Simulation summary

## Sc2W3O12 (Pbcn), Zr on Sc's site
r2SCAN with HSE06 band edges results
remark: further charges may be stable
emission width at 300 K (hole capture at charge 0): 0.47 eV

## K2NiF4-type Sr₂SnO₄ (I4/mmm, no. 139), antisite tin on the strontium sublattice (Sn_Sr)
r2SCAN with HSE06 band edges results
remark: further charges may be stable
emission width at 300 K (hole capture at charge +1): 0.69 eV

## ordered Mg₀.₅Zn₀.₅O (Pmc2₁, no. 26), lithium replacing magnesium (Li_Mg)
HSE06 results
remark: further charges may be stable
emission width at 300 K (electron capture at charge 0): 0.60 eV

## 4H-SiC (P63mc), K on Si's site, site 2a at 0 0 0
r2SCAN with HSE06 band edges results
emission width at 300 K (electron capture at charge +1): 0.33 eV

## BaSbO2Cl (Cmcm), Eu on Sb's site
r2SCAN with HSE06 band edges results
remark: further charges may be stable
emission width at 300 K (hole capture at charge -1): 0.46 eV

## GaSe (C2/m, no. 12), selenium-site vacancy (V_Se), on the 4i (0.34, 0, 0.94) site
r2SCAN+rVV10 with HSE06 band edges results
remark: further charges may be stable
emission width at 300 K (hole capture at charge -1): 0.35 eV

## SrLaMgTaO6 (Pc), Sr vacancy
r2SCAN with HSE06 band edges results
emission width at 300 K (electron capture at charge -1): 0.69 eV

## Ca₃Al₂O₆ (I4/mmm, no. 139), aluminum self-interstitial (Alᵢ)
r2SCAN with HSE06 band edges results
remark: further charges may be stable
emission width at 300 K (hole capture at charge +2): 0.74 eV

## Hf3GeO8 (I-42m), Tb on Hf's site, site 2a at 0 0 0
r2SCAN with HSE06 band edges results
remark: further charges may be stable
emission width at 300 K (electron capture at charge 0): 0.65 eV

## Ca₂VO₄Cl (Pbcm, no. 57), fluorine replacing oxygen (F_O), crystallographic site 8e, x/a = 0.21, y/b = 0.57, z/c = 0.03
r2SCAN with HSE06 band edges results
emission width at 300 K (hole capture at charge 0): 0.73 eV

## luzonite-type In₀.₂₅Ga₀.₇₅N, carbon replacing nitrogen (C_N)
r2SCAN with HSE06 band edges results
emission width at 300 K (hole capture at charge -1): 0.35 eV

## ZnInGaO₄ (R3m, no. 160), sodium replacing indium (Na_In)
HSE06 results
remark: further charges may be stable
emission width at 300 K (electron capture at charge -1): 0.62 eV

## TiSn9O20 (C2/m), N on O's site, site 4i at 0.06 0 0.25
r2SCAN with HSE06 band edges results
remark: further charges may be stable
emission width at 300 K (hole capture at charge -1): 0.66 eV

## Ca₂PdO₄ (Pbam, no. 55), neodymium replacing calcium (Nd_Ca)
r2SCAN with HSE06 band edges results
remark: further charges may be stable
emission width at 300 K (hole capture at charge 0): 0.49 eV

## Hf₃SiO₈ (I-42m, no. 121), hafnium self-interstitial (Hfᵢ)
r2SCAN with HSE06 band edges results
remark: further charges may be stable
emission width at 300 K (hole capture at charge +2): 0.54 eV

## orthorhombic SiAs₂, tellurium replacing arsenic (Te_As), Wyck. 4h, x/a = 0.1, y/b = 0.61, z/c = 0.5
r2SCAN+rVV10 with HSE06 band edges results
remark: further charges may be stable
emission width at 300 K (hole capture at charge 0): 0.30 eV

## BaGa₂Se₄ (Cccm, no. 66), vanadium replacing gallium
r2SCAN+rVV10 with HSE06 band edges results
emission width at 300 K (electron capture at charge +1): 0.33 eV

## ScTiSbO₆ (P-31c, no. 163), aluminum replacing titanium (Al_Ti)
r2SCAN with HSE06 band edges results
remark: further charges may be stable
emission width at 300 K (electron capture at charge 0): 0.71 eV

## SiP2O7 (P63/m), F on O's site, site 12i at 0.06 0.33 0.09
r2SCAN with HSE06 band edges results
emission width at 300 K (hole capture at charge -1): 0.92 eV

## clinopyroxene ZnSiO₃, lithium replacing zinc (Li_Zn), crystallographic site 4e, x/a = 0, y/b = 0.77, z/c = 0.25
r2SCAN with HSE06 band edges results
remark: further charges may be stable
emission width at 300 K (electron capture at charge 0): 0.82 eV

## Ca₂ScSbO₆ (P2₁/c, no. 14), antisite scandium on the antimony sublattice (Sc_Sb)
r2SCAN with HSE06 band edges results
remark: further charges may be stable
emission width at 300 K (electron capture at charge -1): 0.66 eV

## ScIn(BO₃)₂ (R-3, no. 148), nitrogen replacing oxygen (N_O)
r2SCAN with HSE06 band edges results
remark: further charges may be stable
emission width at 300 K (electron capture at charge 0): 0.77 eV

## SrY₂Si₃O₁₀ (P-1, no. 2), lithium replacing strontium (Li_Sr)
r2SCAN with HSE06 band edges results
remark: further charges may be stable
emission width at 300 K (electron capture at charge 0): 0.79 eV

## MgAl2O4 spinel (Fd-3m), interstitial H
r2SCAN with HSE06 band edges results
emission width at 300 K (hole capture at charge -1): 0.86 eV

## Mg₂Te₂O₇ (Cm, no. 8), fluorine replacing oxygen (F_O), 4b site (0.39, 0.19, 0.68)
r2SCAN with HSE06 band edges results
emission width at 300 K (electron capture at charge 0): 0.77 eV

## Pd₃P₂S₈ (P-3m1, no. 164), vanadium replacing palladium
r2SCAN+rVV10 with HSE06 band edges results
emission width at 300 K (hole capture at charge 0): 0.29 eV

## InAl2As3 (Cc), O on As's site, site 4a at 0.14 0.09 0.39
r2SCAN+rVV10 with HSE06 band edges results
emission width at 300 K (electron capture at charge +1): 0.40 eV

## Sr₂AlNbO₆ (Fm-3m, no. 225), fluorine replacing oxygen (F_O)
r2SCAN with HSE06 band edges results
remark: further charges may be stable
emission width at 300 K (hole capture at charge 0): 0.69 eV

## bridgmanite (MgSiO₃), aluminum replacing silicon (Al_Si)
r2SCAN with HSE06 band edges results
remark: further charges may be stable
emission width at 300 K (electron capture at charge 0): 0.83 eV

## YScO3 (Pnma), F on O's site, site 4c at 0.44 0.25 0.63
r2SCAN with HSE06 band edges results
remark: further charges may be stable
emission width at 300 K (hole capture at charge 0): 0.65 eV

## orthorhombic Lu₂Mo₃O₁₂, antisite molybdenum on the lutetium sublattice (Mo_Lu)
r2SCAN with HSE06 band edges results
emission width at 300 K (electron capture at charge +2): 0.62 eV

## Zn3Mo2O9 (P21/m), interstitial Zn
r2SCAN with HSE06 band edges results
remark: further charges may be stable
emission width at 300 K (hole capture at charge +1): 0.53 eV